Simulation summary

Q: What does HSE06+D3(BJ) give for germanium disulfide-II?
A: The calculated min. direct gap is 3.930 eV.

Q: What does GW (G0W0 from r2SCAN) give for calcium scandate in Cmcm, orthorhombic?
A: The calculated min. direct gap is 5.174 eV.

Task: estimate the RS-DDH+SOC result for Ag2BiGaS4 in I-4.
Answer: calculated min. direct gap 1.910 eV

Q: What does AM05 give for Sc₂PbTiO₆ in R3, rhombohedral ((0001) plane strained biaxially by +3.6%)?
A: The calculated min. direct gap is 2.546 eV.

Task: estimate the HSE06 result for Ag₃CuCl₄ in I-42m, tetragonal (+3.6% biaxial strain parallel to (100), zero out-of-plane strain).
Answer: calculated min. direct gap 2.142 eV, E_strain 13.05 meV/atom and avg. in-plane stress (+ = tension) 2.095 GPa

Task: estimate the HSE06 result for YSc2InN4 in Cmmm (+1% biaxial strain in the (001) plane).
Answer: calculated min. direct gap 1.866 eV, E_strain 3.033 meV/atom and avg. in-plane stress (+ = tension) 4.112 GPa

Task: estimate the HSE06 result for Au2HgSiSSe3 in Cm.
Answer: calculated min. direct gap 1.613 eV

Q: What does PBEsol give for NaCuHgGeSSe₃ in P1, triclinic (remark: doubtful: the gap is so narrow that the bands may be crossed or inverted)?
A: The calculated min. direct gap is 0.101 eV.